(N_O + H) near the a-SiO2/a-InGaZnO4 interface (model 2), distance from interface 1 into the amorphous InGaZnO4: 1.5 Å | HISS (remark: one site in one model; a metastable level in HSE06; the passivant doesn't stay bonded at the defect; the same calculation in HSE06 missed its lab check) | Fermi level above the amorphous InGaZnO4 VBM at which charge states +1 and 0 have equal formation energy 1.03 eV
a Ga vacancy with added H near the interface of amorphous Al2O3 on amorphous InGaZnO4, 2.2 Å into the amorphous InGaZnO4 from interface 1 | HISS (remark: one site in one model; a metastable level in HSE06; the glass itself may hold the carrier; the passivant doesn't stay bonded at the defect; includes a wider rearrangement of the stack; its depth differs with its charge; the same calculation in HSE06 missed its lab check) | Fermi level above the amorphous InGaZnO4 VBM at which charge states +3 and +2 have equal formation energy 0.72 eV
an O vacancy near the interface of amorphous HfO2 on amorphous InGaZnO4, 0.7 Å into the amorphous InGaZnO4 from interface 1, at a site bonded to 1 Hf + 1 In + 1 Zn | TASK (remark: one site in one model; a metastable level in HSE06; the glass itself may hold the carrier; a nearby site is lower; a lower state of another sort isn't counted; a lower structure may be missing; the same calculation in HSE06 missed its lab check) | Fermi level above the amorphous InGaZnO4 VBM at which charge states +2 and +1 have equal formation energy 1.80 eV